With vdW-DF-C09, we obtain for Rb<sub>2</sub>MgCdF<sub>6</sub> (Fm-3m) (remark: doubtful) a harmonic average of the effective mass of holes over crystal directions of 2.616 m_0.
Calculations on CaSnSeO<sub>6</sub> (P312) with PBEsol+D3 yield a harmonic average of the effective mass of holes over crystal directions of 3.545 m_0.
Calculations on AgCuIn<sub>2</sub>Te<sub>4</sub> (I-42m) with r2SCAN+D3(BJ) yield a calculated bandgap of 0.26 eV.
Calculations on Hf<sub>3</sub>InN (Pm-3m) with LDA (remark: doubtful: it includes the strain energy of another functional's geometry) yield a formation enthalpy of -0.93 eV per atom.
With r2SCAN, we obtain for Ba2IrH5 (I4mm) a formation enthalpy of -0.67 eV per atom.
With PBEsol, we obtain for AgAuI<sub>2</sub> (C2/m) a lowest zone-center optical phonon frequency (negative if imaginary) of -33.96 cm^-1, a mean high-frequency relative permittivity of 6.607 and a n<sub>∞</sub> (orientational average) of 2.570.
With OFR2, we obtain for CaGa<sub>2</sub>As<sub>2</sub>O<sub>7</sub> (R32) a conduction-band effective mass of 1.55 m_0.
With PET-MAD-S 1.6 (machine-learned potential), we obtain for Mo2SiP (Pmn21) (remark: without LO-TO splitting) an ω<sub>max</sub>(Γ) of 435 cm^-1.
Calculations on CuS (P6<sub>3</sub>mc) (ε<sub>biax</sub> = -2.4% in the (0001) plane) with r2SCAN (remark: doubtful) yield an energy relative to the unstrained structure of 7.993 meV/atom.
With LDA, we obtain for LiNbO3-type ZnSnO<sub>3</sub> (+3% strain applied along the [1-100] axis) a V/N of 11.1 Å³ per atom.
With EAM (force field), we obtain for W<sub>5</sub>Mo<sub>4</sub> (I4/mmm) (-3% biaxial strain parallel to (100), zero out-of-plane strain) an energy relative to the unstrained structure of 64.35 meV/atom and a ⟨σ<sub>∥</sub>⟩ (tension positive) of -22.77 GPa.
Calculations on Fr<sub>2</sub>Mn<sub>2</sub>BrCl<sub>5</sub> (Amm2) with HSE06 (remark: not the ground state) yield a V/N of 31.9 Å³ per atom.